Calculated properties

| formula | symmetry | case | theory | remark | result |
|---|---|---|---|---|---|
| CsMgH₃ | R-3m | H vacancy, site 18h at 0.14 0.86 0.56 | DD-RSH-CAM | further charges may be stable | (+1/0) thermodynamic transition level above the valence band edge 3.66 eV; (+1/0) thermodynamic transition level below the conduction band edge 1.35 eV; (0/-1) thermodynamic transition level above the valence band edge 4.85 eV; (0/-1) thermodynamic transition level below the conduction band edge 0.16 eV |
| Ag₂CdSiSe₂S₂ (110) surface | C2 | top layer half a plane of Cd, then S, from the bulk band edges | HSE | - | VBM depth below vacuum 5.97 eV |
| LiC2O2 | C2/m | C vacancy, site 4i at 0.36 0 0.33 | r²SCAN with HSE06 band edges | - | (+1/0) thermodynamic transition level above the valence band edge 0.77 eV; (+1/0) thermodynamic transition level below the conduction band edge 2.93 eV; (0/-1) thermodynamic transition level above the valence band edge 2.85 eV; (0/-1) thermodynamic transition level below the conduction band edge 0.85 eV |
| SrZnAsF | P4/nmm | F vacancy, in the growth that favours it most | r²SCAN with HSE06 band edges | - | defect formation energy at mid-gap 0.73 eV |
| SrSc2F8 | C2/m | Mg on Sc's site, in the growth that favours it most | r²SCAN with HSE06 band edges | - | ΔEf(q = 0) with the Fermi energy at the VBM 1.91 eV; ΔEf(q = -1) with the Fermi energy at the VBM 3.38 eV |
| chalcopyrite AGS | - | substitutional Mg on the Ga site, in the growth that favours it most | r²SCAN with HSE06 band edges | further charges may be stable | defect formation energy at mid-gap 0.19 eV |
| half-Heusler MnPtSb (111) surface | - | top layer Sb, then Pt and, on the other side, top layer Mn, then Pt | r²SCAN | - | mean surface energy γ 1.11 J m-2; directionally averaged mean tensile surface stress f -0.6 N/m |
| baddeleyite-type hafnium dioxide | - | Hf vacancy adjacent to an interstitial Li atom | HSE | the host may rearrange around v_Hf–Li_i(+2); a lower state of v_Hf–Li_i(+2) may be missing; v_Hf(+1) can rearrange into a lower defect; the host may rearrange around v_Hf(+1); a lower state of v_Hf(+1) may be missing | association energy (positive = bound) for Fermi level at the host's own trapped hole's level 1.59 eV |
| yavapaiite-type BaGe(PO₄)₂ | C2/m | substitutional Tb on the Ba site | r²SCAN with HSE06 band edges | - | N_unpaired (excluding 4f, q = +1) 0.00; N_unpaired (excluding 4f, q = 0) 1; N_unpaired (excluding 4f, q = -1) 0.00 |
| Sb₃Se₄ (20-1) surface | C2/m | top layer Se, then Sb, Se and Sb | r²SCAN+rVV10 | - | average surface stress (fxx + fyy)/2 (positive in tension) 0.3 N/m |
| Cd₄Te₃Se | Pmm2 | substitutional N on the Se site, in the growth that favours it most | r²SCAN+rVV10 with HSE06 band edges | - | defect formation energy at mid-gap 2.79 eV |
| SrMg₄Ag₂ (100) surface | P4₂/mnm | top layer half a plane of Sr, then Mg | r²SCAN | - | work function 2.98 eV |